DFT results

| compound | system | theory | remark | interatomic distance across the newly formed Y–O bond in the relaxed product [Å] |
|---|---|---|---|---|
| a-HfO₂ with an OH site density of 6.7 sites/nm² | reaction O-H* + Y(MeCp)3 → O-Y(MeCp)2* + MeCpH (Y(MeCp)3 = tris(methylcyclopentadienyl)yttrium), 1.19 nm² cell | r2SCAN+rVV10 | one patch of a glass that a learned potential made | 2.26 |